With rev-vdW-DF2, we obtain for the band of the C-H stretch of CH bonded to two C and Hf (10 modes per cell) at the reacting site after the step O-H* + HfCp2Me2 → O-Hf(C5H5)2Me* + CH4 on hydroxylated α-cristobalite SiO$_{2}$(101) (single silanols, 4.9 OH/nm²) (1.6 nm² surface cell) (remark: not checked against measurements; the product may have lower forms) a surface-normal component of the infrared intensity per cell of 3.3 km/mol. Calculations on an O atom (bonded to 1 In and 2 Ga; 3.58 Å from the defect) at an O vacancy (charge +2; the missing O was bonded to 1 In and 2 Ga; nearest metals Ga at 1.8 Å, In at 1.9 Å, Ga at 2.9 Å, Ga at 3.2 Å and In at 3.7 Å) in a-InGaO (In:Ga = 1:1) with DFT-r2SCAN (remark: not checked against measurements; a learned potential made the glass; without the cell's charged background, about 0.2 eV higher per unit of positive charge; with the core hole its sign may differ) yield an O 1s XPS binding energy shift (initial-state approximation) referenced to the mean of all O sites in the defect-free film of 0.44 eV and a change in the atom's initial-state O 1s binding energy on introducing the defect of 0.01 eV. With DFT-r2SCAN, we obtain for the recoil ejection of O from the surface of monoclinic HfO$_{2}$($\bar{1}$11) after chlorination, with terminal and bridging Cl densities of 2.3 and 6.9 per nm² (O bound to the surface by 3 O-Hf bonds and 2.20 Å lower than the top atom of the slab, kicked 50° off the outward normal along a random unobstructed azimuth, 1.31 nm² lateral cell, 0 K) (remark: not checked against measurements) a single-point removal energy of neutral O with no geometry optimization of 9.23 eV. With DFT-r2SCAN, we obtain for silicon (P6$_{3}$/mmc) (hexagonal-diamond structure, in shear on (10-10) along [-12-10], other stresses relaxed) a linear-elastic shear modulus of 74 GPa. With HSE06 on r2SCAN geometries, we obtain for a Zn atom (bonded to 4 O at 1.93 to 2.02 Å) in a-InZnO (In:Zn = 1:3) (quenched, defect-free, sample ID 6) (remark: such values missed their lab check; a learned potential made the glass) a C_Q(⁶⁷Zn) of 13.4 MHz. With DFT-HSE06, we obtain for a threefold-coordinated Ge with two Si and one Ge neighbours and an unpaired dangling bond, near SiO$_{2}$ on relaxed Si$_{0.75}$Ge$_{0.25}$(001) (0.9 Å into the Si0.75Ge0.25 from interface 1, total charge 0, reaction: Ge• + HF → Ge-F + H) (remark: one path at one site in one model; not checked against measurements) a reaction energy referenced to isolated reactants, with the products fully separated of 1.10 eV. With optB88-vdW//rev-vdW-DF2, we obtain for MoO$_{2}$F$_{2}$* on O-precovered Mo(110), 10.7 O nm⁻² (supercell area of 1.12 nm²) (remark: the same calculation in rev-vdW-DF2 missed its lab check on clean surfaces; the layer rearranges into a higher form than its reference, and a lower one may exist; it may split as it lands; the layer has a lower arrangement that the search missed) a change in adsorbate binding energy from the clean surface (positive = weakened, negative = strengthened) of 1.59 eV. Calculations on the hafnium–calcium complex (HfAl–CaAl) in corundum (alumina) (charge +2, spin 1, about C1 symmetry, nucleus: O with 4 Al at 1.88 to 2.16 Å and 1 O at 2.13 Å, 7.15 Å from the atom with the most spin) with r2SCAN on HSE06 geometries yield a quadrupolar coupling constant χ of oxygen-17 of -7.16 MHz and a Voronoi spin population of the atom of 0.434 electrons. With r2SCAN+rVV10, we obtain for a T-phase (P42/nmc) ZrO$_{2}$ (112) film with 8 layers of metal ions and vacuum on both sides (indices based on a 3.6 × 3.6 × 5.2 Å unit cell, bare surfaces) (remark: not checked against measurements; it may have no barrier to the lower form; only metastable; the k-mesh can miss a band edge) a depth of the bulk conduction band minimum below the mean vacuum level of the two faces of 2.51 eV. With DFT-r2SCAN, we obtain for Ni$_{3}$Sn$_{4}$ (C2/m) (Ni$_{3}$Sn$_{4}$-type structure, b < c < a setting, β = 105°, uniaxial tension along [100], all other stress components relaxed) a [010] lateral strain at a longitudinal tensile strain of 13.1% of -5.4 %, a [010] lateral strain at a longitudinal tensile strain of 13.8% of -6.0 %, a [010] lateral strain at a longitudinal tensile strain of 14.1% of -6.9 %, a [010] lateral strain at a longitudinal tensile strain of 14.4% of -10.9 % and a [010] lateral strain at a longitudinal tensile strain of 15% of -12.2 %. Calculations on the gas-phase protolysis Pt(CH3O)2F4 + CH3OH → Pt(CH3O)3F3 + HF with PBE0-D3(BJ)//ωB97X-D3(BJ) (remark: the same calculation in ωB97M-V missed its lab check on transition metals' reaction enthalpies; strong spin-orbit coupling is left out) yield a Δ$_{r}$H(298 K) of -35.0 kJ mol⁻¹. With DD-PBE0 on HSE06 geometries, we obtain for the antimony–aluminum complex (SbSn–AlSn) in rutile tin dioxide (P4$_{2}$/mnm) (charge +1, spin 1/2, about C1 symmetry, nucleus: Sn with 6 O at 2.06 to 2.10 Å, 4.85 Å from the atom with the most spin) (remark: the isotropic part lacks core polarization) a ¹¹⁹Sn isotropic hyperfine parameter of 14.0 MHz and an axial component b of the tin-119 hyperfine tensor (A∥ = A$_{iso}$ + 2b) of -0.72 MHz. Calculations on wurtzite AlN with Mg on 16.7% of the cation sites and Ti on 16.7% of the cation sites ((0001) film at 0% biaxial strain, one quasi-random Al32Mg8Ti8N48 cell, uniform polarization reversal through the layered hexagonal structure) with DFT-PBEsol (remark: the same calculation in r2SCAN+rVV10 missed its lab check; real films switch at far lower fields) yield an intrinsic coercive field from the maximum slope of the switching path, forward of 21.9 MV/cm and a backward intrinsic coercive field (maximum-slope estimate from the switching path) of 21.4 MV/cm. Calculations on Si$_{2}$H$_{6}$(a) → SiH$_{3}$SiH$_{2}$(a) + H(a) on Si-terminated t-MoSi$_{2}$(112) predosed to a coverage of 7.3 O atoms/nm² (supercell area of 1.24 nm²) with rev-vdW-DF2 (remark: not checked against measurements; the surface itself rearranges; the layer rearranges into a lower form than its reference; may include a further rebuilding of the surface) yield a reaction energy at infinite separation of the adsorbed species of -0.36 eV. Calculations on the open step along [11-2] on the Ti-ended (111) surface of TiN (Fm-3m) (unreconstructed, one layer high, from the vicinal (153) surface with terraces 4.5 Å wide, second lowest-energy edge termination in PBEsol at midway chemical potentials, whose least coordinated atom is Ti with 2 neighbours, stoichiometric) with LDA on rescaled PBEsol geometries (remark: such dipoles came out smaller than the few measured ones) yield an electric dipole moment of one repeat length of step (positive for work function change ΔΦ < 0) of 0.884 D. Calculations on a potassium dopant on a magnesium site (KMg) in magnesium oxide with DFT-HSE06 yield a nearest-neighbour K–O distance, charge state +1 of 2.23 Å and a K off-site displacement, q = +1 of 0.03 Å. With ωB97X-D3(BJ), we obtain for the gas-phase abstraction pathway from SnCl$_{2}$ + CH$_{3}$ to SnCl + CH$_{3}$Cl a Hirshfeld stockholder charge on the first product's tin atom of 0.26 e, a length of the newly formed C–Cl bond in the second product of 1.77 Å, a Mayer's bond order for the new carbon-chlorine bond in the second-listed product of 0.97 and a C Hirshfeld charge (product 2) of -0.08 e. With DFT-HSE06, we obtain for B on Ga's site next to Sc on Ga's site in wurtzite GaN (P63mc) (charge +1, spin 1/2, about Cs symmetry, nucleus: Ga with 4 N at 1.92 to 2.03 Å, 5.22 Å from the atom with the most spin, mean of 2 alike) (remark: the isotropic part lacks core polarization) a smallest-magnitude principal value of the ⁶⁹Ga hyperfine tensor of -7.72 MHz, a ⁶⁹Ga A-tensor eigenvalue of intermediate magnitude of -10.2 MHz and a principal value of A(⁶⁹Ga) with the greatest magnitude of -10.3 MHz. Calculations on an O atom (bonded to 3 In at 2.04 to 2.17 Å) in amorphous In-Ga oxide (In:Ga = 2:1) (defect-free, quenched sample 7) with HSE06 on r2SCAN geometries (remark: such values missed their lab check; a learned potential made the glass) yield a ¹⁷O quadrupole coupling C_Q (eQV_zz/h) of 4.95 MHz. Calculations on P on Si's site next to a vacancy of Si in 4H-SiC (P63mc) (in its lowest form at each charge) with DFT-HSE06 (remark: the spin is unsure; not checked against measurements) yield a lowest principal elastic dipole moment at charge 0 (positive sign: defect expands the lattice) of -1.8 eV, an intermediate eigenvalue of the elastic dipole tensor in charge state 0 (positive for lattice expansion) of -0.3 eV and a highest principal component of the elastic dipole tensor, P$_{max}$ (charge state 0, positive for expansion of the host) of 0.9 eV. Calculations on the hydrogen–aluminum complex ($\mathrm{H_{i}}$–$\mathrm{Al_{Si}}$) in hafnium silicate (I4$_{1}$/amd) (lowest formation energy configuration for each q) with HSEsol (remark: the pair may not be bound; not checked against measurements) yield a lowest eigenvalue of the elastic dipole tensor in charge state -2, with the Fermi level at the VBM (positive for lattice expansion) of 6.8 eV, an intermediate principal value of the elastic dipole tensor (positive = expansive) for charge state -2, Fermi level at the VBM of 10.5 eV and a highest elastic dipole principal value for the defect with charge -2, Fermi level at the top of the valence band (expansion positive) of 27.2 eV. With DFT-r2SCAN, we obtain for an O atom (bonded to 3 Ga; 3.49 Å from the defect) at interstitial H (charge +1; as a hydroxyl; nearest metals Ga at 2.4 Å, Ga at 2.5 Å, Ga at 2.8 Å, Ga at 3.0 Å and Ga at 3.1 Å) in glassy Ga$_{2}$O$_{3}$ (remark: such values missed their lab check; a learned potential made the glass; includes a lasting rearrangement of the glass) a ¹⁷O quadrupole coupling C_Q (eQV_zz/h) of 4.52 MHz and an EFG asymmetry parameter η of 0.28. Calculations on NiCl adsorbed on Al/Ni-terminated NiAl(110) precovered with 5.3 C2H5 per nm² (0.94 nm² cell) with RPBE//rev-vdW-DF2 (remark: the same calculation in rev-vdW-DF2 missed its lab check on clean surfaces; an adsorbed state may be short-lived; the layer has a lower arrangement that the search missed) yield an E$_{f}$ [reference phases: Ni(s), HCl(g), H$_{2}$(g)] of -0.31 eV and a change in adsorbate binding energy from the clean surface (positive = weakened, negative = strengthened) of -0.09 eV. Calculations on polar orthorhombic (Pca21) Hf0.5Zr0.5O2 with La on 3.12% of the cation sites and H on 1.56% of the anion sites (stress-free, one quasi-random Zr16Hf15LaO63H cell, single domain, axis 1 the long one and 3 along the polarization as counted from fluorite) with DFT-r2SCAN (remark: not checked against measurements) yield a piezoelectric coefficient e$_{33}$ of -1.39 C m⁻², a piezoelectric coefficient e$_{31}$ of -1.91 C m⁻², a piezoelectric coefficient e$_{32}$ of -1.64 C m⁻², a piezoelectric coefficient e$_{15}$ of -0.31 C m⁻² and a piezoelectric coefficient e$_{24}$ of 0.63 C m⁻². Calculations on the band of the skeletal bend at CH bonded to two C, Ir and Pt (mixed with the skeletal bend at CH bonded to two C and Pt; the lower in wavenumber of 2 such; one mode per cell) at the reacting site after the step Pt(MeCp)Me3 → C9H15Pt* + H* (Pt(MeCp)Me3 dissociates at a C-H bond of the ring's methyl) on bare (111)-oriented Ir (1.0 nm² surface cell) with r2SCAN+rVV10 (remark: not checked against measurements; the product may have lower forms) yield a surface-normal component of the infrared intensity per cell of 0.1 km/mol. Calculations on a surface Ge atom (bonded to O and 2 Ge, and to O of the adsorbate; 1.6 Å below the adsorbate-free surface's top heavy atom) beside reacted RuO4 (turned into HO4Ru (with H from the slab, on Ge)) on Ge(100)-(2×1), with one OH and one H on each dimer, and every OH on the same side of the row (coverage 0.78 per nm²) with PBEsol ΔSCF on r2SCAN+rVV10 geometries (remark: its lab check passed, but had no case like this; a 3p hole stands in for the 3d one; other products may be lower) yield a Ge 3d5/2 core ionization energy (relative to the vacuum level of the surface with no adsorbate, calibrated using one experimental peak) of 34.80 eV and a Ge 3d5/2 CLS relative to the substrate component of 0.93 eV. Calculations on an O atom (neighbours Ga at 1.81 Å (which has 4 O), In at 2.11 Å (6 O), In at 2.15 Å (5 O)) in amorphous In-Ga-Zn oxide (In:Ga:Zn = 2:3:1) (defect-free, quenched sample 8) with DFT-r2SCAN (remark: not checked against measurements; a learned potential made the glass) yield an O 1s XPS binding energy shift (initial-state approximation) referenced to the mean of all O sites in the defect-free film of 0.20 eV. Calculations on Si on C's site near the interface of nitrided SiO2 on the polar faces of 4H-SiC (0.7 Å into the 4H-SiC from interface 1, the Si face, (0001), of 4H-SiC against nitrided SiO2, at a site bonded to 4 Si, Fermi level at the VBM of 4H-SiC, against Si and graphite) with HISS (remark: one site in one model; includes a wider rearrangement of the stack; its rebonding leaves an atom further out short of a bond; not converged with the cell's size; not checked against measurements) yield a formation energy for a defect charge of +4 of 0.96 eV. With DFT-r2SCAN, we obtain for a Zn atom (bonded to 3 O and 1 H; to 4 O without the defect; 1.67 Å from the defect) at an O vacancy holding one H (charge +1; as H on metal; the missing O was bonded to 5 Zn; nearest metals Zn at 1.9 Å, Zn at 2.0 Å, Zn at 2.1 Å, Zn at 2.4 Å and Zn at 2.5 Å) in a-InZnO (In:Zn = 1:2) (remark: not checked against measurements; a learned potential made the glass; without the cell's charged background, about 0.2 eV higher per unit of positive charge; with the core hole its sign may differ) a Zn 1s XPS binding energy shift (initial-state approximation) referenced to the mean of all Zn sites in the defect-free film of 0.57 eV and a change in the atom's initial-state Zn 1s binding energy on introducing the defect of 0.29 eV. Calculations on the vacancy–hafnium complex (VGa–HfIn) in IGZO (P2/m) (with an ordered cation distribution, In sublattice site surrounded by 6 O at 2.19 Å on average, net spin moment 1 μB when the charge is +1 and 2 μB when it is 0, in a metastable geometry when it is +1) with HISS + one-dimensional multiphonon theory with HSE06 coupling (remark: may be a broken-symmetry spin state; one charge is never the lowest (negative U); the carrier's state changes on the way, so the curve is extrapolated; the carrier changes its orbital on the way; from an extrapolated curve; other routes probably dominate; such values missed their lab check badly, and real capture can be far faster) yield a direct multiphonon-emission cross section for conduction-band electron capture at 300 K, q = +1 of 1.7e-21 cm². With DFT-HSE06, we obtain for an O vacancy near the interface of amorphous La2O3 on amorphous SiO2 (1.2 Å into the amorphous SiO2 from interface 1, total charge 0, reaction: Si-Si + H2 → Si-H + H-Si) (remark: one path at one site in one model; may include a change elsewhere in the stack; not checked against measurements) a forward energy barrier of 2.20 eV, an activation energy of the reverse reaction of 2.67 eV and an E$_{FS}$ − E$_{IS}$ of -0.47 eV. Calculations on one Si atom on free-standing monolayer h-BN with a four-atom hole (one B and its three neighbours) with RPBE-D3(0) on r2SCAN+rVV10 geometries (remark: r2SCAN+rVV10 missed the one such barrier measured; bonds of the sheet break open; only between two bound sites, not for getting free; leaving the opening costs more; partly strain, at r2SCAN+rVV10's lattice constant) yield a penetration barrier through the sheet from the landing site of 1.52 eV.